crystal, symmetry, system, functional, conduction band minimum below the vacuum level [eV]
Sr₂OsH₆ (3 3 1) surface, "Fm3̄m, No. 225", "top layer 2 H, then SrH, from the bulk band edges", HSE06, 1.01
Rb₃BiSe₃ (2 1 0) surface, "P2₁3, No. 198", "top layer Bi, then Rb, from the bulk band edges", HSE06, 1.67
Ba₂ZnS₃ (1 0 0) surface, "Pnma, No. 62", "top layer a half-occupied layer of Ba, then S, from the bulk band edges", r2SCAN+rVV10, 2.33
Pb9O4Br10, P4/n, "(110) surface, ending in half a plane of Br over Br and Pb, from the bulk band edges", HSE06, 3.32